Simulation summary

DFT-PBEsol predicts that Mg3Zr2 (space group R-3m, rhombohedral) (+3% isotropic strain within the (0001) plane) has a DOS within ~0.2 eV of E_F of 0.689 states/eV per atom, an energy difference ΔE with respect to the unstrained lattice of 13.67 meV/atom and a mean in-plane stress σ_∥ (positive = tensile) of 3.291 GPa. DFT (r2SCAN) gives Ti3ZnAl3Si2 (space group P-62m) (on the lattice of Sc3ZnAl3Si2) a DOS within ~0.2 eV of E_F of 0.574 states/eV per atom, a spin polarisation of the electronic states near the Fermi level of 19.46 % and a highest spin magnetic moment among all atomic sites of 0.367 Bohr magnetons. DFT (r2SCAN) gives Mo2RhNi (space group Pmmm, orthorhombic) a DOS within ~0.2 eV of E_F of 0.739 states/eV per atom and an average electron speed at the Fermi level of 3.758 10⁵ m/s. DFT (r2SCAN) predicts that ScTiPt4Al2 (space group P4/mmm, tetragonal) (same cell size and shape as ScTiNi4Al2) has a DOS within ~0.2 eV of E_F of 0.515 states/eV per atom. r2SCAN+SOC gives MgLaPd2 (space group R-3m, rhombohedral) a DOS within ~0.2 eV of E_F of 0.422 states/eV per atom and an average electron speed at the Fermi level of 5.433 10⁵ m/s. DFT (r2SCAN) predicts that Cr2AlB (space group P63/mmc) (-0.8% uniaxial strain along [11-20]) has a DOS within ~0.2 eV of E_F of 0.804 states/eV per atom, an energy difference ΔE with respect to the unstrained lattice of 0.634 meV/atom and a σ (uniaxial, tension positive) of -2.055 GPa. DFT (r2SCAN) gives NiAl4Si (space group P4/mmm, tetragonal) a DOS within ~0.2 eV of E_F of 0.294 states/eV per atom. r2SCAN-L gives HfRh (space group Cmcm) a DOS within ~0.2 eV of E_F of 0.592 states/eV per atom and an average electron speed at the Fermi level of 4.209 10⁵ m/s. DFT-PBEsol gives TiIrAgGa (space group F-43m, cubic) a DOS within ~0.2 eV of E_F of 0.845 states/eV per atom, an average electron speed at the Fermi level of 2.843 10⁵ m/s, an arithmetic mean of the Voigt and Reuss shear moduli of 24.43 GPa, a Hill-averaged Young's modulus of 70.22 GPa, a second-order elastic constant C11 of 189.1 GPa and a second-order elastic constant C12 of 184.3 GPa. r2SCAN+SOC gives TaW5Rh2 (space group P-4m2) a DOS within ~0.2 eV of E_F of 0.987 states/eV per atom. DFT (r2SCAN) gives ScPtZn (space group I4mm) a DOS within ~0.2 eV of E_F of 0.328 states/eV per atom, an average electron speed at the Fermi level of 5.287 10⁵ m/s, an intraband plasma frequency ω_p (isotropic average) of 4.017 eV, an ω_p (basal plane) of 4.529 eV, a c-axis unscreened plasma energy of 2.718 eV and a direction-averaged ρλ of 17.45 10⁻¹⁶ Ω m². r2SCAN+SOC gives Ca4La4IrRu (space group I4/mmm) (+0.5% biaxial strain in the (001) plane) a DOS within ~0.2 eV of E_F of 0.799 states/eV per atom.